Computed values

## 4H-silicon carbide, Si-site Be paired with Si-site vanadium, 4H, Q = 0, total spin S = 1/2, one h and one k Si site, approximate C1 site symmetry
r2SCAN on HSE06 geometries results
net spin on all the Be atoms: 0.05 electrons
net spin on all the C atoms: 0.90 electrons
net spin on all the Si atoms: 0.04 electrons
net spin on all the V atoms: 0.01 electrons

## monoclinic gallium(III) oxide, Ga-site Be paired with Ga-site Si, +1 charge state, S = 1/2, on a 4-fold coordinated Ga site (mean Ga–O distance 1.84 Å) and a 4-fold one (mean Ga–O distance 1.84 Å), near-Cs symmetry
PBEsol on HSE06 geometries results
net spin on all the Be atoms: -0.01 electrons
net spin on all the Ga atoms: -0.01 electrons
net spin on all the O atoms: 1.02 electrons
net spin on all the Si atoms: 0.00 electrons